Computed values

DFT (PBE) gives Lu2RhZn (Fm-3m, No. 225) a formation energy from the elements of -0.61 eV per atom.
r2SCAN meta-GGA gives Hf5ZnSb3 (P63/mcm, No. 193) a formation energy from the elements of -0.57 eV per atom.